DFT results

Within PBE0-D3(BJ)/SMD//B3LYP-D4, the aqueous reaction Si(OH)₃-OH + H₃PO₄ (Si-O bond cleavage) (3 further explicit waters, etchant at 1 mol/L, associative path) (remark: this method missed its lab check) is found to have a ΔG‡ at 25 °C (maximum rise in G from the reactants or any prior minimum) of 56.8 kJ/mol and a decadic logarithm of the Eyring–Polanyi rate per bond in s⁻¹ at 25 °C with etchant at 1 mol dm⁻³ of 2.8.
Within RPBE at r2SCAN's lattice, a pair made of a germanium-for-silicon substitution and a carbon-for-silicon substitution in beta-Si₃N₄ (P6₃/m, #176) (charge -2, C1 symmetry, local vibrational mode: the highest of 2 found about its light atoms, in a phonon gap) (remark: its lab check passed, but had no case like this; further local modes may be missing; may lie within the host's longitudinal optical band) is found to have a harmonic frequency ω of 766 cm-1.
Within r2SCAN, a Ga dangling bond (backed by three N) near the interface of Si3N4 on the polar faces of GaN (0.6 Å into the GaN from interface 1, the Ga face, (0001), of GaN against Si3N4, total charge 0, reaction: Ga• + H2O → Ga-OH + H) (remark: one path at one site in one model; the bonds that change differ from those named; the released atom ends up bonded, not free; only H's modes are counted; not checked against measurements) is found to have a zero-point vibrational energy (ZPVE) correction to the forward barrier height, with H of -0.245 eV, a ZPE correction to the forward barrier (D) of -0.173 eV, a zero-point energy correction to the reverse barrier for hydrogen of -0.216 eV, a ZPE(transition state) − ZPE(final state) for deuterium of -0.153 eV, a reaction-energy shift from zero-point motion for ¹H of -0.029 eV and a reaction-energy shift from zero-point motion for ²H of -0.021 eV.
Within harmonic transition-state theory on r2SCAN+rVV10//rev-vdW-DF2, the reaction Al(N(CH3)2)Cl* → Al(N(CH3)2)* + Cl* on Al/Sc-terminated Al3Sc(111) (remark: the same calculation in rev-vdW-DF2 missed its lab check on barriers) is found to have a log10 of the forward rate constant in s⁻¹ at 200 °C of 8.6, a log10 of the forward rate constant in s⁻¹ at 300 °C of 9.5, a log10 of the forward rate constant in s⁻¹ at 400 °C of 10.2 and a log₁₀(k_−1/s⁻¹), reverse step, per site with θ = 1 for each reacting adsorbate, T = 300 °C of 10.3.
An ordered monolayer of the phosphonic acid C11H25O3P (R-PO(OH)2 → RPO3H* + ½ H2, R = undecyl) on bare W(110) was studied in BEEF-vdW on rev-vdW-DF2 geometries (remark: not checked against measurements; a small difference, which magnifies errors), where its incremental reaction energy per added molecule (3.54 → 4.04 nm⁻², negative if exothermic) equals -2.4 eV and its incremental reaction energy per added molecule (4.04 → 4.72 nm⁻², negative if exothermic) equals -3.6 eV.
the reaction H2* + Cl* → HCl* + H* on Co/Si-terminated CoSi(100) was studied in RPBE//rev-vdW-DF2 (remark: no saddle was found on the path), where its energy of the highest point on the proposed path relative to the reactants adsorbed separately equals 1.13 eV.
Within rev-vdW-DF2//r2SCAN+rVV10, the ligand transfer F* + GeCl4 → Cl* + GeFCl3, which hands Cl to a top Zr atom (originally bonded to 5 F and 3 O) on fluorinated monoclinic ZrO2(-111), with 18.0 F per nm² (1.33 nm² cell) (remark: not checked against measurements; the starting site has a lower form; the surface is metastable, as it has a lower form) is found to have an E_ads before reaction (negative = bound) of -0.36 eV, an overall reaction energy, separated reactants to separated products of 0.52 eV, an energy change from the separated reactants to the products as adsorbed, desorption not included of 0.56 eV and a ΔE_des of the gaseous product of -0.05 eV.
the first transition state in the aqueous cleavage of the Si-O bond of Si(OH)2-O in the ring Si(OH)2O(Si(OH)2O)3 (a cluster model of SiO2) by acid hydrolysis with H3O⁺ (3 further explicit waters, etchant at 1 mol/L, associative path; at this point: Si-O forms) was studied in B3LYP-D4/C-PCM, where its Si-O bond distance (bond to the leaving group) equals 1.673 angstrom, its magnitude of the imaginary wavenumber equals 125 cm-1, its r(Si–O, forming) equals 2.276 angstrom and its angle between the forming bond and the leaving-group bond equals 178 °.
A carbon-for-silicon substitution in orthorhombic Hf1 Si2 (Cmcm, #63) (the 4c Si site whose nearest neighbor is Si at 2.39 Å) was studied in PBEsol (remark: not checked against measurements), where its defect formation energy relative to the lowest-energy C site at the Hf-rich limit where a native defect becomes spontaneous equals 0.00 eV, its defect formation energy relative to the lowest-energy C site at the Si-rich limit where a native defect becomes spontaneous equals 0.93 eV and its E_f − E_f,min for C sites at mid-range chemical potentials equals 0.00 eV.
the gas-phase dissociative ionization e⁻ + GeMe3(NHtBu) → GeMe3 + NHtBu⁺ (rearranged) + 2 e⁻ was studied in B2GP-PLYP-D3(BJ)//ωB97X-D3(BJ) (remark: not checked against measurements), where its thermochemical onset at 0 K equals 8.48 eV.
wurtzite AlN with Lu on 33.3% of the cation sites ((0001) film at 0% biaxial strain, one quasi-random Al32Lu16N48 cell) was studied in r2SCAN+rVV10, where its cell volume normalized per cation site equals 24.26 Å3, its ratio of the c to the a lattice parameter equals 1.543, its average internal parameter u equals 0.3923 and its in-plane film stress, averaged over the two in-plane directions (tensile > 0) equals 0.1 GPa.
The reaction O-H* + MoOF4 → O-MoOF3* + HF on amorphous TiO₂ surface bearing 4.1 OH groups per nm² (1.46 nm² cell) was studied in optB88-vdW//r2SCAN+rVV10 (remark: r2SCAN+rVV10 missed its lab check on barriers; one patch of a glass that a learned potential made), where its energy barrier with respect to the adsorbed state equals 0.59 eV and its energy of the transition state with respect to the separated reactants equals -0.71 eV.